{"formula": "rhombohedral PbHfS3", "sg": "No. 148", "xc": "r2SCAN", "computed bandgap [eV]": 1.49}
{"formula": "Be3Zn3S4Te2", "sg": "P3m1", "case": "+0.75% biaxial strain in the (0001) plane", "xc": "HSE06", "computed bandgap [eV]": 2.35}
{"formula": "V2MoSe6", "sg": "P1", "case": "Cm order", "xc": "r²SCAN+D3(BJ)", "computed bandgap [eV]": 0.00}
{"formula": "trigonal GeSb4S7", "sg": "No. 164", "case": "+1.5% biaxial strain in the (0001) plane", "xc": "HSE06", "computed bandgap [eV]": 0.74}
{"formula": "monoclinic Fe3Pd2Ni", "sg": "No. 12", "case": "at 9 GPa", "xc": "HSE06", "computed bandgap [eV]": 0.00}
{"formula": "tetragonal CrPt6Bi", "sg": "No. 123", "xc": "PBEsol", "computed bandgap [eV]": 0.00}
{"formula": "rhombohedral NiGeO3", "sg": "No. 148", "case": "on the lattice of NiTiO3", "xc": "HSE06", "remark": "doubtful: two programs disagree under PBEsol", "computed bandgap [eV]": 4.39}
{"formula": "rhombohedral CuInSi2O6", "sg": "No. 146", "xc": "PBEsol+D3", "computed bandgap [eV]": 0.38}
{"formula": "Li2C2N2SeS", "sg": "Pm", "xc": "HLE16", "computed bandgap [eV]": 4.84}
{"formula": "monoclinic Hf2W", "sg": "No. 12", "xc": "HSE12s", "computed bandgap [eV]": 0.00}
{"formula": "tetragonal Ti2AuAg", "sg": "No. 139", "xc": "LDA", "computed bandgap [eV]": 0.00}
{"formula": "monoclinic ordered BiAlTe1.5S1.5", "sg": "No. 6", "xc": "HSE06+D3", "computed bandgap [eV]": 0.94}